Compound; Case; Theory; Remark; Reactant adsorption energy (negative if bound) [eV]
α-cristobalite SiO2(101) with 4.9 single silanols per nm²; "reaction O-La(C5H5)2* + O3 → O-La(C5H5)(C5H5O3)* (oxidant's insertion; following O-H* + LaCp3 → O-La(C5H5)2* + CpH; the grafted La is bonded to two O and two OH of the surface), 1.63 nm² cell"; r²SCAN+rVV10; "not checked against measurements; its electronic state is in doubt"; -0.55